Q: What does HSE06 give for the (001) surface plane of SnSO4 (P-1) (outermost layer O, subsurface Sn, from the bulk band edges)?
A: The electron affinity χ is 1.66 eV.

Task: estimate the HSE06 result for the (001) surface plane of BaMgSi (Pnma) (outermost layer Ba, subsurface Si, from the bulk band edges).
Answer: electron affinity χ 1.62 eV

Task: estimate the HSE06 result for the (10-10) surface plane of MgNH (P6/m) (outermost layer H, subsurface MgN, from the bulk band edges).
Answer: electron affinity χ 1.64 eV

Task: estimate the r²SCAN result for the (110) surface plane of filled skutterudite UFe4P12 (outermost layer half a layer of P, subsurface P, from the bulk band edges).
Answer: electron affinity χ 5.03 eV

Task: estimate the r²SCAN result for the (110) surface plane of SrAlO(BO3) (Pccn) (outermost layer O, subsurface O and Al, from the bulk band edges).
Answer: electron affinity χ 2.47 eV

Q: What does r²SCAN+rVV10 give for the (10-1) surface plane of SrAg2SnSe2S2 (C2) (outermost layer SeS, subsurface Ag, from the bulk band edges)?
A: The electron affinity χ is 4.59 eV.

Task: estimate the HSE06 result for the (10-1) surface plane of Sn2S3 (P2_1/m) (outermost layer SnS, subsurface S, from the bulk band edges).
Answer: electron affinity χ 4.66 eV
Experiment gives Sn2S3 (Pnma) an electron affinity of 3.56 eV (single crystal, 300 K, XPS and IPES).

Q: What does HSE06 give for the (100) surface plane of AlTa2O6 (P4_2/mnm) (outermost layer O, subsurface 2 O, from the bulk band edges)?
A: The electron affinity χ is 3.66 eV.

Task: estimate the r²SCAN result for the (100) surface plane of Cu2ZnSnSe2S2 (Fmm2) (outermost layer Cu2S2, subsurface ZnSnSe2, from the bulk band edges).
Answer: electron affinity χ 5.41 eV

Task: estimate the r²SCAN result for the (110) surface plane of ordered CuTe0.5S1.5 (Cc) (outermost layer Te, subsurface S and Cu, from the bulk band edges).
Answer: electron affinity χ 4.33 eV

Task: estimate the r²SCAN result for the (010) surface plane of Rb3PO4 (Pnma) (outermost layer Rb, subsurface O, from the bulk band edges).
Answer: electron affinity χ -0.73 eV

Q: What does HSE06 give for the (100) surface plane of ZrAuIn (F-43m) (outermost layer half a layer of Au, subsurface ZrIn, from the bulk band edges)?
A: The electron affinity χ is 3.99 eV.

Q: What does HSE06 give for the (10-11) surface plane of TlSbTe2 (R-3m) (outermost layer half a layer of Sb, subsurface Te, from the bulk band edges)?
A: The electron affinity χ is 4.02 eV.

Task: estimate the HSE06 result for the (010) surface plane of orthorhombic perovskite SrPbO3 (outermost layer SrO, subsurface O, from the bulk band edges).
Answer: electron affinity χ 3.70 eV

Q: What does HSE06 give for the (100) surface plane of Cs2H2SiP4O14 (P-1) (outermost layer HO2, subsurface O, CsO3, Cs, 2 P, P, P and 4 O, from the bulk band edges)?
A: The electron affinity χ is 1.06 eV.

Q: What does HSE06 give for the (001) surface plane of Ca2ZnN2 (I4/mmm) (outermost layer Ca, subsurface N, from the bulk band edges)?
A: The electron affinity χ is 0.82 eV.